Relaxed structures from a DFT study of amorphous Ta45N30O25; melt-quenched

They can include metastable forms, forms that only their symmetry keeps from distorting, and reference structures, such as a clean host or a free molecule. Many lattices were held, and may come from another functional. Learned potentials proposed many of the starting structures, and made any amorphous part.

A cell of the glass (42 N, 35 O and 63 Ta atoms), relaxed in PBEsol with its volume free:
140
Lattice="12.1051 0 0 0 12.1051 0 0 0 12.1051" pbc="T T T"
N 9.521 10.789 0.046
Ta 5.191 9.311 0.09
N 4.365 11.129 0.132
N 2.139 2.095 0.254
N 9.589 6.835 0.335
O 6.939 10.324 0.379
N 8.342 3.28 0.536
Ta 2.669 12.104 0.594
O 6.901 6.805 0.737
O 3.928 7.843 0.659
Ta 3.377 5.891 0.831
N 1.572 10.45 0.799
N 7.078 0.956 1.121
Ta 8.264 5.367 1.075
N 4.801 4.605 1.2
N 1.353 5.819 1.213
Ta 11.487 6.104 1.227
Ta 3.8 2.92 1.457
Ta 5.783 11.583 1.638
N 10.14 4.74 1.658
O 8.983 8.9 1.714
O 10.81 2.212 1.798
O 4.128 0.83 1.86
Ta 0.742 2.121 1.908
Ta 8.657 1.871 1.958
Ta 9.674 10.739 1.969
N 5.312 9.58 2.208
N 1.614 0.369 2.396
O 11.476 10.526 2.446
Ta 7.176 8.459 2.543
O 6.938 4.571 2.557
O 2.163 8.869 2.686
O 11.379 7.396 2.769
Ta 3.921 8.069 2.764
N 3.227 6.116 2.942
O 8.342 6.697 2.877
N 5.786 7.064 2.986
Ta 1.281 10.54 2.956
N 9.118 0.204 3.136
Ta 1.548 4.819 3.123
Ta 5.076 5.129 3.207
Ta 10.824 3.746 3.303
N 4.506 2.865 3.407
N 8.723 3.196 3.553
N 5.881 11.955 3.628
Ta 3.171 1.078 3.717
O 3.168 11.069 3.892
Ta 6.622 2.901 4.036
Ta 8.131 5.196 4.132
Ta 7.726 11.119 4.069
Ta 4.899 10.133 4.227
Ta 11.543 6.667 4.494
N 7.033 9.198 4.498
O 0.604 10.073 4.7
Ta 9.139 1.555 4.827
Ta 0.848 2.607 4.824
O 10.1 5.292 4.78
N 1.292 6.31 4.751
O 1.535 0.715 4.916
N 3.928 8.374 4.858
Ta 3.313 6.328 5.037
Ta 5.979 7.419 5.011
N 10.957 2.689 5.139
Ta 3.64 3.393 5.303
O 10.463 0.204 5.583
Ta 5.999 0.579 5.574
N 7.68 6.424 5.697
N 3.953 1.188 5.814
N 5.9 2.732 5.97
O 11.299 7.97 5.984
Ta 6.149 4.829 6.17
Ta 1.215 5.005 6.481
Ta 0.278 9.623 6.514
Ta 6.696 9.897 6.526
Ta 10.154 4.113 6.621
N 4.876 6.548 6.588
Ta 2.253 0.57 6.78
Ta 8.87 11.727 6.79
Ta 11.288 1.47 6.92
N 2.054 8.86 6.88
Ta 7.764 2.394 7.021
Ta 4.093 8.504 6.963
O 0.375 11.667 6.965
O 10.307 10.247 7.194
N 7.969 4.437 7.311
Ta 4.658 2.294 7.647
N 11.91 3.658 7.581
Ta 3.727 5.086 7.573
O 0.518 6.464 7.713
Ta 8.262 6.518 7.652
N 10.158 5.746 7.866
N 5.135 10.146 7.933
N 7.422 8.396 7.963
O 2.583 11.289 8.123
Ta 1.571 2.771 8.204
N 8.1 0.774 8.26
Ta 10.908 7.569 8.276
Ta 6.296 12.065 8.442
O 3.615 7.504 8.647
Ta 1.683 7.969 8.679
N 0.079 9.255 8.71
Ta 8.961 9.522 8.731
Ta 11.482 11.226 8.762
N 11.904 1.278 8.886
N 3.553 3.475 8.994
N 4.534 0.825 9.177
Ta 9.746 1.357 9.305
Ta 7.96 3.956 9.33
Ta 11.838 5.074 9.272
Ta 6.268 9.298 9.432
N 9.59 11.349 9.505
N 7.706 6.062 9.606
Ta 3.676 11.198 9.661
O 9.978 4.026 9.921
N 9.919 8.075 9.95
O 1.367 6.375 9.953
Ta 2.784 5.039 10.124
O 2.132 9.194 10.224
O 8.257 2.281 10.326
O 4.471 9.494 10.335
Ta 3.32 2.038 10.462
O 6.367 3.974 10.517
O 6.675 0.516 10.608
Ta 9.64 6.074 10.567
N 2.312 0.201 10.675
O 12.025 11.438 10.714
Ta 0.589 1.402 10.765
O 6.192 7.948 10.882
Ta 7.941 11.128 10.887
O 4.316 5.866 11.038
Ta 6.403 5.966 11.127
O 10.632 1.686 11.165
Ta 0.75 9.834 11.344
N 11.558 5.21 11.381
Ta 6.824 2.208 11.675
Ta 9.694 8.727 11.837
O 4.833 2.301 11.86
Ta 10.5 3.492 12.026
Ta 1.315 4.076 12.073
O 11.633 8.562 12.072

A cell of the glass (42 N, 35 O and 63 Ta atoms), relaxed in PBEsol with its volume free:
140
Lattice="11.9699 0 0 0 11.9699 0 0 0 11.9699" pbc="T T T"
O 6.11 1.279 0.04
Ta 9.289 4.651 0.147
Ta 8.516 7.685 0.063
N 4.433 11.085 0.068
Ta 5.118 6.643 0.165
N 0.962 8.598 0.216
O 8.491 0.808 0.306
Ta 10.336 1.629 0.306
Ta 11.481 7.014 0.315
N 3.996 8.28 0.306
Ta 2.704 9.889 0.42
Ta 3.365 4.283 0.452
Ta 4.091 1.187 0.676
O 2.109 1.366 0.738
O 5.342 4.823 0.825
N 6.639 7.822 0.967
O 6.694 10.827 1.303
O 9.237 3.022 1.534
N 11.822 1.807 1.732
O 6.752 2.879 1.858
N 11.482 10.44 1.914
Ta 1.051 11.94 1.903
Ta 7.339 0.723 1.995
Ta 11.141 3.742 2.062
O 8.965 8.402 2.133
Ta 1.871 2.707 2.233
Ta 4.81 10.893 2.191
Ta 1.565 5.759 2.296
N 11.58 6.993 2.333
N 5.273 0.913 2.403
Ta 0.793 8.735 2.446
Ta 3.491 8.041 2.524
N 3.309 4.323 2.564
Ta 9.611 6.385 2.577
N 8.977 11.617 2.67
Ta 4.794 2.868 2.878
Ta 6.231 7.614 2.885
Ta 9.841 9.926 2.949
N 0.73 4.107 3.213
Ta 7.855 4.069 3.16
N 5.15 9.193 3.268
O 7.615 6.125 3.423
N 9.936 4.652 3.538
O 5.854 4.36 3.639
N 7.547 1.587 3.887
Ta 4.184 5.662 3.917
O 3.814 11.363 3.927
N 2.136 9.003 4.019
N 0.827 11.923 4.009
Ta 2.681 1.054 4.12
O 11.459 9.232 4.127
O 10.487 1.788 4.258
Ta 5.842 0.306 4.445
Ta 9.094 0.35 4.613
O 9.522 7.128 4.614
N 4.574 1.956 4.696
O 6.988 8.249 4.679
Ta 3.982 9.528 4.903
N 9.211 10.201 4.938
Ta 1.555 3.792 4.992
O 0.631 5.666 5.047
Ta 2.057 7.128 5.072
Ta 10.042 3.597 5.166
Ta 0.913 10.318 5.205
N 3.483 4.425 5.522
N 8.113 4.478 5.478
Ta 0.134 1.306 5.551
O 5.662 6.142 5.596
Ta 7.734 6.542 5.598
N 5.593 10.671 5.579
Ta 7.439 2.492 5.746
Ta 10.177 8.538 5.839
Ta 7.369 9.874 5.791
N 2.097 1.861 5.923
N 11.87 3.366 6.099
O 2.668 10.629 6.165
O 10.31 0.394 6.339
O 11.925 7.494 6.337
N 3.528 8.086 6.286
Ta 3.971 2.756 6.506
N 8.371 8.248 6.708
N 11.584 9.897 6.726
Ta 4.075 5.993 6.823
Ta 11.73 5.508 6.895
N 5.902 2.687 6.983
O 2.025 6.183 7.005
Ta 2.293 0.276 7.366
N 8.835 2.633 7.498
Ta 8.96 4.693 7.507
O 7.82 10.815 7.452
O 5.853 9.053 7.649
Ta 8.853 0.575 7.803
N 7.403 6.053 7.904
Ta 11.628 11.62 7.859
O 3.858 4.264 8.072
Ta 3.687 8.864 8.081
O 3.32 1.864 8.226
Ta 11.708 8.489 8.24
Ta 9.105 7.46 8.454
Ta 7.039 2.665 8.643
O 0.613 4.91 8.557
Ta 6.015 7.259 8.584
N 3.42 10.922 8.643
O 10.57 1.151 8.724
N 3.988 6.979 8.753
N 1.767 8.547 8.754
Ta 1.911 6.519 8.994
N 1.232 0.464 9.095
Ta 6.984 10.022 9.12
O 5.596 1.367 9.519
Ta 10.802 5.572 9.626
N 11.563 10.144 9.591
O 8.588 11.386 9.623
Ta 9.852 2.797 9.708
Ta 3.949 3.038 9.729
Ta 1.65 10.433 9.667
O 5.739 3.99 9.891
Ta 7.626 5.074 9.936
O 5.173 9.421 9.986
Ta 4.705 11.551 10.027
Ta 9.617 9.616 10.053
O 6.22 6.629 10.429
Ta 7.47 0.822 10.535
O 3.511 1.161 10.622
N 9.09 6.418 10.578
N 7.97 3.074 10.693
N 0.723 6.171 10.721
Ta 1.318 1.367 10.823
N 11.596 2.336 10.757
N 2.241 3.339 10.803
O 3.573 5.689 10.914
N 7.688 9.252 10.91
Ta 0.365 4.177 11.498
N 1.398 11.339 11.628
O 10.693 11.843 11.561
N 10.234 8.669 11.77
Ta 6.214 3.319 11.859
Ta 5.941 9.55 11.897
Ta 11.608 10.178 11.862
Ta 2.28 6.98 11.964

A cell of the glass (42 N, 35 O and 63 Ta atoms), relaxed in PBEsol with its volume free:
140
Lattice="12.1008 0 0 0 12.1008 0 0 0 12.1008" pbc="T T T"
O 9.559 9.228 0.046
O 4.784 10.385 0.028
O 10.14 2.659 0.138
N 2.208 5.031 0.248
N 5.262 6.307 0.292
N 11.619 0.471 0.403
O 5.799 0.679 0.393
Ta 6.583 10.967 0.44
O 7.158 3.002 0.493
O 10.675 5.646 0.474
O 8.072 6.701 0.593
N 1.244 9.846 0.692
Ta 1.553 1.496 0.786
O 4.915 3.801 0.926
Ta 6.817 4.946 0.943
Ta 4.405 8.171 0.937
Ta 11.438 8.997 0.944
Ta 11.651 3.74 1.041
N 8.709 0.585 1.167
Ta 8.742 2.607 1.494
Ta 1.692 6.659 1.51
Ta 8.013 8.665 1.478
N 10.501 10.649 1.933
Ta 4.063 5.354 1.959
O 10.032 7.873 1.983
O 6.091 8.111 2.004
O 3.121 1.366 2.077
Ta 9.298 5.871 2.1
N 0.395 2.257 2.312
O 0.446 5.064 2.278
O 3.955 9.565 2.263
N 7.081 10.41 2.363
Ta 11.765 0.11 2.505
N 10.096 3.853 2.467
N 0.56 8.074 2.55
Ta 2.091 9.425 2.473
N 6.004 5.413 2.719
Ta 8.835 11.573 2.746
N 1.242 11.195 3.039
N 7.967 7.271 3.209
O 2.489 5.862 3.284
N 3.762 3.789 3.547
Ta 1.617 3.974 3.556
Ta 3.685 1.704 3.83
Ta 11.036 2.502 3.827
Ta 6.049 7.195 3.799
Ta 11.153 7.709 3.819
O 4.9 12.07 3.782
N 10.276 0.527 3.951
N 10.183 5.99 4.019
Ta 6.098 10.747 4.123
Ta 8.927 4.197 4.219
Ta 5.89 4.143 4.263
O 2.403 9.389 4.465
N 7.783 11.756 4.569
N 5.233 8.908 4.747
O 9.847 8.788 4.773
Ta 1.455 11.062 5.013
Ta 8.649 1.531 5.088
O 5.165 2.297 5.091
N 0.088 3.786 5.078
Ta 3.458 5.381 5.082
N 2.729 0.593 5.224
Ta 8.532 7.033 5.155
N 7.454 3.25 5.327
O 0.105 7.208 5.266
Ta 1.147 1.838 5.531
N 5.51 5.593 5.513
O 2.965 7.157 5.511
N 11.888 10.337 5.767
Ta 11.086 0.15 5.854
Ta 11.046 5.659 5.92
Ta 3.611 8.818 6.011
O 6.148 10.693 6.289
Ta 6.552 8.659 6.499
Ta 8.128 11.164 6.54
Ta 10.722 3.013 6.616
Ta 6.288 2.339 6.734
Ta 1.37 4.304 6.729
Ta 10.374 9.512 6.716
O 2.667 10.547 6.723
O 10.004 7.369 6.795
N 3.443 4.529 6.944
Ta 8.219 4.471 6.883
N 7.676 0.976 7.041
Ta 3.073 0.447 7.305
N 4.858 7.866 7.279
N 0.342 5.827 7.532
O 4.526 1.748 7.64
O 10.07 4.882 7.573
Ta 5.963 6.092 7.627
O 2.081 8.307 7.622
N 9.949 11.428 7.553
N 8.088 9.33 7.788
N 6.307 3.993 7.895
Ta 8.453 7.313 8.106
Ta 0.815 1.764 8.183
Ta 9.366 1.211 8.258
Ta 3.501 3.319 8.416
N 11.699 9.276 8.467
Ta 0.556 7.403 8.71
Ta 1.698 10.094 8.695
N 10.967 2.521 8.768
N 1.46 3.731 8.791
Ta 3.636 7.794 8.947
Ta 11.513 4.51 9.027
N 3.334 11.471 9.007
Ta 11.28 11.269 9.169
O 5.941 10.406 9.426
Ta 7.53 3.742 9.532
N 5.147 6.449 9.525
O 8.109 1.999 9.568
N 10.964 6.531 9.751
N 1.998 6.728 9.92
Ta 7.656 9.653 9.931
O 9.624 10.249 9.936
O 9.474 4.382 9.959
O 3.665 4.324 10.125
O 10.065 0.53 10.246
Ta 2.276 0.643 10.171
O 5.779 2.853 10.235
N 8.566 7.691 10.155
Ta 4.205 10.17 10.207
Ta 10.656 8.558 10.369
Ta 6.544 7.133 10.804
Ta 11.511 1.878 10.854
Ta 1.895 3.543 10.908
N 11.993 3.989 11.036
O 7.361 5.203 10.955
Ta 9.376 5.993 11.055
Ta 3.597 6.084 11.125
N 3.861 8.233 11.05
O 7.878 11.352 11.126
Ta 0.363 6.086 11.299
Ta 1.776 8.506 11.254
N 3.172 1.928 11.513
Ta 0.639 11.165 11.473
N 6.894 8.988 11.815
Ta 5.102 2.292 11.868
Ta 9.833 11.317 11.973
